Calculated properties

Formula & Symmetry & System & Theory & Remark & Result \\
\hline
Zn(N3)2 & P21/c & neutral N vacancy, site 4e at 0.2 0.74 0.64, N-rich & r2SCAN+rVV10 & - & formation energy 0.27 eV \\
Nb3Ir (110) surface & Pm-3n & terminated by a half-occupied layer of Nb, with Nb and Ir beneath & DFT (r2SCAN) & - & surface energy 2.92 J/m² \\
C11b TaNi2 (110) surface & - & TaNi2-terminated, with TaNi2 beneath & DFT (r2SCAN) & - & tensile surface stress averaged over directions 3.1 N/m \\
SrCa(CO3)2 (010) surface & Pmc21 & O-terminated, with 2 O beneath, from the bulk band edges & DFT (r2SCAN) & - & ionization energy 6.22 eV \\
C12H12Cl4Cu2N6 (001) surface & C2/c & H-terminated, with CH, H (out of CuH), C (out of C2H), C, Cl, N, C, CH (out of C2H), Cu (out of CuH), C and NH2Cl beneath & r2SCAN+rVV10 & - & surface energy 0.26 J/m² \\
CaLaNi2 & R3m & - & r2SCAN+rVV10 & - & formation energy -0.15 eV per atom \\
BaMnSb2 (105) surface & I4/mmm & Sb-terminated, with Mn beneath & r2SCAN+rVV10 & - & work function 3.77 eV \\
La4Si2O7Se3 & I41/amd & Zr on La's site, site 16h at 0 0.01 0.33, in the growth that favours it most & r2SCAN with HSE06 band edges & - & formation energy with Fermi level in mid gap 1.72 eV \\
Sr2GaAlSe5 & Cmc21 & Si dopant on a Ga site (Si_Ga), growth conditions most conducive to defect formation & r2SCAN+rVV10 with HSE06 band edges & further charges may be stable & formation energy with Fermi level at valence band top (charge +1) -1.04 eV; formation energy with Fermi level at valence band top (charge -1) 3.28 eV \\
RhSbS3 & P21/m & - & r2SCAN+rVV10 & - & layer ionisation energy 5.22 eV; layer electron affinity 4.78 eV; layer thickness between outermost nuclei 6.11 Å; layer strain when freed 0.0 %; layer spacing in the crystal 8.96 Å; shortest contact between layers 3.69 Å \\
CuB0.893Al0.107Se2 & I-42d & random substitutional alloy & DFT (r2SCAN) & - & mixing energy 12.6 meV/atom; interaction parameter 0.528 eV per shared site; density 5.59 g/cm³; volume above Vegard's law 0.0 % \\
alpha-uranyl hydroxide (001) surface & - & OH-terminated, with O beneath & r2SCAN+rVV10 & - & tensile surface stress averaged over directions 1.8 N/m \\
K2VO2F3 (001) surface & Pnma & K-terminated, with F beneath, from the bulk band edges & DFT (r2SCAN) & - & electron affinity 2.09 eV \\
wurtz-stannite Cu2MgSiSe4 & - & N dopant on a Se site (N_Se), at (0, 0.7, 0.34), Wyckoff 2a & hybrid DFT (HSE06) & further charges may be stable & zero phonon line (electron capture at charge 0) 1.82 eV; relaxation energy (electron capture at charge 0) 0.16 eV; mean phonon energy (electron capture at charge 0) 54 meV; classical barrier to nonradiative capture (electron capture at charge 0) 4.41 eV; emission peak if radiative (electron capture at charge 0) 1.66 eV; emission width at 300 K (electron capture at charge 0) 0.24 eV \\
CdBe4Te5 (1110) surface & I-4m2 & Te-terminated, with CdBe4Te3 beneath, from the bulk band edges & hybrid DFT (HSE06) & - & ionization energy 5.42 eV \\
MgPd3Al2 (100) surface & P4/mmm & terminated by 3 Pd, with MgAl2 beneath & DFT (r2SCAN) & - & work function 4.64 eV \\